DFT results

DLPNO-CCSD(T)/CBS//B3LYP-D4 plus ωB97M-V/SMD solvation gives the aqueous-phase reaction between CH₃C(O)OOH and SiH₂(GeH₃)₂ forming CH₃COOH and SiH(OH)(GeH₃)₂ (undissociated molecules at 1 mol/L in pure water, no explicit solvent) (remark: checked against only a few measurements) a change in Gibbs energy on reaction at 25 °C of -413.6 kJ mol⁻¹.

LC-ωPBE-D3(BJ)/SMD//B3LYP-D4 predicts that the aqueous-phase reaction between H₂O and Si(GeH₃)₂(SiH₃)(SiH₂OH) forming SiH₂(OH)₂ and SiH(GeH₃)₂(SiH₃) (undissociated molecules at 1 mol/L in pure water, no explicit solvent) (remark: checked against only a few measurements) has a change in Gibbs energy on reaction at 25 °C of -87.3 kJ mol⁻¹.